PBEsol on r2SCAN+rVV10 geometries run on short-circuited CoAl(110)/wurtzite AlN(0001)/CoAl(110) capacitor, 8 cation planes thick, CsCl-type CoAl strained to fit the film, abrupt single-domain model, polarized from bottom to top, with one N vacancy in the outermost layer at the top interface, one per 42 Å², neutral cell (remark: not checked against measurements; an energy is sensitive to spin; includes a slide or shear of the stack) finished: uncorrected energy cost of creating a vacancy, taking N₂ at 0 K as the reference state = 3.10 eV
RPBE on r2SCAN+rVV10 geometries run on a shorted capacitor of wurtzite AlN (0001) between O-ended IrO2(101) electrodes, 8 cation planes thick, rutile IrO2 strained to fit the film, single domain, polarized from bottom to top, with one N vacancy in the outermost layer at the bottom interface, one per 50 Å², neutral cell (remark: not checked against measurements; an electrode reconstructed) finished: uncorrected energy cost of creating a vacancy, taking N₂ at 0 K as the reference state = -0.41 eV